Calculated properties

Measurements on In3 Lu1 (Pm-3m) find a Debye temperature of 151 K (AuCu3 type, single crystal, Bloch-Grüneisen fit to resistivity). In3 Lu1 (Pm-3m) was studied in DFT (PBEsol), where its VRH Poisson's ratio equals 0.303, its v_L (polycrystal) equals 3.290 km s⁻¹, its polycrystalline shear wave velocity equals 1.748 km s⁻¹ and its Debye temperature from elastic wave velocities equals 204.1 K.